DFT results

Crystal & Space group & System & Functional & Remark & Formation enthalpy [eV] \\
\hline
Cd2 Hg1 Mg1 S4 & Pm, monoclinic & neutral mercury self-interstitial, 32-atom supercell, elemental reference states & PET-OMAD-S (machine-learned potential) & - & 2.00 \\
ordered MoS1.75Te0.25 & Cm, monoclinic & neutral tellurium-on-sulfur antisite defect (site 5 of 7), 24-atom supercell, elemental reference states & LDA & doubtful: it includes the strain energy of another functional's geometry & 1.32 \\
Sr3Pt8Zn & Cm & neutral Pt vacancy (site 1 of 4), 36-atom cell, from the pure elements & HSE06 & doubtful: it includes the strain energy of another functional's geometry & 1.60 \\
As5 Ga2 In6 P3 & P1, triclinic & neutral gallium monovacancy (next to 1 As and 3 P), 32-atom supercell, elemental reference states & LDA & doubtful: it includes the strain energy of another functional's geometry & 3.89 \\
C5 Ta2 Ti3 & R-3m, rhombohedral & neutral carbon monovacancy (next to 6 Ti), 40-atom supercell, elemental reference states & PBEsol & - & 0.80 \\
Nb1 S3 Te1 W1 & Pm, monoclinic & neutral sulfur monovacancy (site 2 of 3), 36-atom supercell, elemental reference states & r2SCAN+SOC & doubtful: it includes the strain energy of another functional's geometry & 2.98 \\
C1 Cr4 N3 Nb4 & Amm2, orthorhombic & neutral oxygen interstitial, 24-atom supercell, elemental reference states & LDA & doubtful: it includes the strain energy of another functional's geometry & 0.77 \\
Mn2 S6 Sn1 & C2/m, monoclinic & neutral sulfur monovacancy (next to 1 Mn and 2 Sn), 27-atom supercell, elemental reference states & MACE-MPA-0 (machine-learned potential) & doubtful: it includes the strain energy of another functional's geometry & 0.97 \\
Al1 As2 In2 P1 & P1, triclinic & neutral indium monovacancy (site 4 of 4), 24-atom supercell, elemental reference states & r2SCAN & doubtful: it includes the strain energy of another functional's geometry & 4.11 \\
Al2 Ga1 In1 P4 & I-42m, tetragonal & neutral gallium-on-aluminum antisite defect, 40-atom supercell, elemental reference states & r2SCAN & - & 0.48 \\
In3Ga2Al3As8 & P222 & neutral As vacancy (next to 2 Al, 1 Ga and 1 In), 32-atom cell, from the pure elements & MACE-MPA-0+D3(BJ) (machine-learned potential) & - & 2.62 \\
SrB2NbO6 & R-3 & neutral B vacancy, 30-atom cell, from the pure elements & HSE06 & doubtful: it includes the strain energy of another functional's geometry & -1.59 \\
Co3 Ge3 Ru1 Si1 & R3, rhombohedral & neutral ruthenium-on-germanium antisite defect, 32-atom supercell, elemental reference states & SevenNet-0 (machine-learned potential) & - & 0.85 \\
Ga5 In3 S3 Se5 & P3m1, trigonal & neutral sulfur-on-selenium antisite defect (site 2 of 5), 64-atom supercell, elemental reference states & LDA & doubtful: it includes the strain energy of another functional's geometry & -0.24 \\
Co3 Si2 Zr1 & P6/mmm, hexagonal & neutral carbon interstitial, 36-atom supercell, elemental reference states & HSE06 & doubtful: it includes the strain energy of another functional's geometry & 1.34 \\
Au2 Ba5 Ga1 & I4/mcm, tetragonal & neutral barium monovacancy (8-fold site), 32-atom supercell, elemental reference states & HSE06 & doubtful: it includes the strain energy of another functional's geometry & 0.87 \\
Cd5SSe4 & I-4 & neutral Cd vacancy (next to 1 S and 3 Se), 30-atom cell, from the pure elements & r2SCAN & - & 4.06 \\
Br1 Cl1 Rb1 Tl1 & P4/mmm, tetragonal & neutral bromine self-interstitial, 32-atom supercell, elemental reference states & HSE06 & doubtful: it includes the strain energy of another functional's geometry & 0.83 \\
Mn2 Pt1 Ti1 & P4/mmm, tetragonal & neutral hydrogen interstitial, 32-atom supercell, elemental reference states & PBEsol & - & -0.74 \\
Hf3TaSe8 & P-3m1 & neutral Se vacancy (site 1 of 4), 36-atom cell, from the pure elements & rVV10 & - & 3.50 \\
Ge1 Os1 Sc1 & P-62m, hexagonal & neutral hydrogen interstitial, 27-atom supercell, elemental reference states & HSE06 & doubtful: it includes the strain energy of another functional's geometry & 0.37 \\
ordered Hf0.625Zr0.375C & P3m1, trigonal & neutral carbon monovacancy (site 8 of 8), 48-atom supercell, elemental reference states & MS-PBEl & doubtful: it includes the strain energy of another functional's geometry & 0.93 \\
WCoPt & Imm2 & neutral W-on-Co antisite, 27-atom cell, from the pure elements & PBEsol & - & 1.33 \\
Al4 Au3 Mg1 Sr2 & P-4m2, tetragonal & neutral gold monovacancy (4-fold site), 30-atom supercell, elemental reference states & r2SCAN & - & 2.53 \\